First-principles data

BiSeCl (space group P21/m) | HSE06+D3 | atomic volume: 30.7 Å^3/atom
Be4FePb (space group F-43m) | PET-OMat-S (machine-learned potential) | atomic volume: 10.7 Å^3/atom